Computed values

At the PBEsol+SOC level, a Mn dopant on a Cu site in 2H-copper aluminum oxide (site fraction 1/8) shows a total magnetization of the cell of 4 μB, a max. atomic spin moment ms of 3.682 μB and a maximum absolute local orbital moment of 0.037 μB.

According to vdW-DF-cx, intermetallic Rh2AgZn3 (space group P4/mmm) has a density of states within about 0.4 eV of the Fermi energy of 0.305 states/eV per atom.

At the HSE06 hybrid DFT level, an Ag dopant on a Pd site in intermetallic MgScPd4Ga2 (space group P4/mmm) (site fraction 1/16) shows a ΔE_sub of 1.5 eV.

According to r2SCAN meta-GGA, the (100) surface of Cs2CaCl2I2 (space group I4/mmm) (5.4 Å film) has a surface energy γ of 0.2 J/m².

At the HSE06 hybrid DFT level, the (101) surface of Ca4AlSn3 (space group I4/mcm) (8.0 Å film) (remark: doubtful: it includes the strain energy of another functional's geometry) shows a surface energy γ of 0.8 J/m².

At the HSE06 hybrid DFT level, a neutral Si-on-Ge antisite (14-fold site) in Ta2WGe3Si3 (space group C2) (supercell of 27 atoms) shows a density of states within about 0.4 eV of the Fermi energy of 0.215 states/eV per atom.

According to N12, a neutral vacant Ag site (site 2 of 3) in gold silver germanide Au6Ag5Ge (space group Immm) (vs. pure elements, 36 atoms/cell) (remark: doubtful: it includes the strain energy of another functional's geometry) has a defect formation enthalpy ΔHf of 0.9 eV.

According to HSE06 hybrid DFT, Ag2Zn2AlGaTe6 (space group P1) (remark: doubtful) has a directionally averaged hole effective mass (harmonic mean) of 0.610 m₀.

According to DFT (PBEsol), Hf substituting for Zr (site 1 of 2) in Zr4TiC5 (space group C2/m) (1 in 12) has a ΔE_sub of -0.1 eV.

At the HSE06 hybrid DFT level, a F dopant on a S site (next to 3 Cr) in strontium copper chromium sulfide SrCuCrS3 (space group P2_1/m) (8.33% F doping) shows a calculated maximum gap around the Fermi energy of 0.700 eV, a calculated electronic gap between occupied and empty levels of 0.367 eV, a total magnetization of the cell of 13 μB and a max. atomic spin moment ms of 3.317 μB.

According to DFT (PBEsol), intermetallic Li3CeBi2 (space group C2/m) has a max. atomic spin moment ms of 0.944 μB.

According to DFT (PBEsol), a B dopant on a N site (next to 3 Mo and 3 V) in vanadium molybdenum nitride V3Mo5N8 (space group P-3m1) (site fraction 1/16) has a ΔE_sub of 1.6 eV.

At the PET-MAD-S 1.6+D3(BJ) (machine-learned potential) level, Y4N2S2Se (space group C2/m) shows a formation energy from the elements of -2.3 eV per atom.

At the r²SCAN+D3(BJ)-ATM level, a Sb dopant on a vanadium site in magnesium vanadium oxide MgVO3 (space group Cmcm) (site fraction 1/6) shows a ΔE_sub of 5.6 eV.

At the HISS level, a (11-20)-oriented surface of indium manganese vanadium fluoride InMnVF6 (space group P312) (slab thickness = 5.5 Å) shows an ionisation energy of 6.9 eV.

According to DFT (PBEsol), a neutral vacant Pd site in intermetallic ScPtPd2 (space group P4/mmm) (vs. pure elements, 32 atoms/cell) has a defect formation enthalpy ΔHf of 1.9 eV.

According to DFT (PBEsol), a neutral Mg vacancy in MgV2O6 (space group C2/m) (54-atom cell, from the pure elements) has a defect formation enthalpy ΔHf of 9.4 eV.

At the HSE06 hybrid DFT level, Sr3Mn2O7 (space group I4/mmm) (remark: not the ground state) shows a calculated maximum gap around the Fermi energy of 0.846 eV, a calculated electronic gap between occupied and empty levels of 0.846 eV and a max. atomic spin moment ms of 2.668 μB.

According to r2SCAN meta-GGA, intermetallic Mo2RuNi (space group I4/mmm) has a density of states within about 0.2 eV of the Fermi energy of 0.508 states/eV per atom and a mean Fermi speed of 6.524 10⁵ m/s.

At the DFT-LDA level, the (100) surface of B5As3Sb2 (space group C2) (11.7 Å film) (remark: doubtful: it includes the strain energy of another functional's geometry) shows a surface energy γ of 1.8 J/m².

At the LAK level, Ga2Al5P5As2 (space group Cm) (remark: doubtful: it includes the strain energy of another functional's geometry) shows a formation energy from the elements of -0.7 eV per atom.

At the DFT (PBEsol) level, intermetallic WMo3 (space group Fm-3m) shows a mean atomic volume of 15 A^3/atom.

At the r2SCAN meta-GGA level, an Ag dopant on a Pd site in intermetallic MgPd2Au5 (space group Pbam) (site fraction 1/8) shows an a-axis length of 5.743 angstrom, a cell parameter along the b axis of 11.48 angstrom, a lattice constant c of 4.067 angstrom, a doped-site bond distance d_avg, averaged over the 12 nearest neighbours of 2.894 angstrom and a change in cell volume per atom of 0.538 %.

According to r²SCAN+rVV10, the molybdenum platinum selenide Mo2PtSe6 (space group C2/m) has a mean interatomic distance between molybdenum and its 6 nearest neighbouring atoms of 2.575 angstrom.